Crystal; Space group; System; Functional; Remark; Result
Co4Ni3; P63/m; -; PET-OMat-S (machine-learned potential); -; lowest optical phonon at the zone centre (negative if imaginary) 153.3 cm⁻¹
L12 trinickel silicide; -; aluminum at the nickel position, 1 in 24; PBEsol; -; substitution energy -0.2 eV
La3Pt4Zn2Cd2; Imm2, orthorhombic; -; vdW-DF-cx; -; density of states within about 0.4 eV of the Fermi level 0.532 states/eV per atom
VAu3; P63/mmc, hexagonal; (0001) surface plane, 6.9 Å film; MS-PBEl; not the ground state; work function 4.6 eV
BaTlAs; P3m1, trigonal; platinum at the thallium position, 1 in 9; PBEsol; doubtful; substitution energy 0.2 eV
CrPd4; I4/m, tetragonal; (001) surface plane, 5.8 Å film; r²SCAN; not the ground state; surface energy 1.7 J/m2
La2Ir2Cu; C2/m, monoclinic; neutral copper monovacancy, 30-atom cell; r²SCAN+SOC; -; density of states within about 0.4 eV of the Fermi level 0.594 states/eV per atom
ordered Hg0.375Zn0.625S0.5Te0.5; Pm, monoclinic; neutral mercury monovacancy (next to 4 S), 32-atom cell; r²SCAN+rVV10+SOC; doubtful; theoretical widest gap near the Fermi level 0.300 eV
MgLaCu2Al; I-4m2, tetragonal; (100) surface plane, 6.2 Å film; r²SCAN; -; "mean distance to the nearest neighbour 2.618 Å; distance between the film's outermost nuclei 4.302 Å; shortest distance between two atoms 2.441 Å"
zinc-blende tin carbide; -; -; r²SCAN; -; lattice constant a 5.051 Å
Au2Cu3; R-3m, rhombohedral; (0001) surface plane, 10.7 Å film; r²SCAN+rVV10; -; theoretical band gap 0.0 eV
CrB-type nickel monoboride; -; neutral boron monovacancy, 24-atom cell; r²SCAN; -; density of states within about 0.4 eV of the Fermi level 0.329 states/eV per atom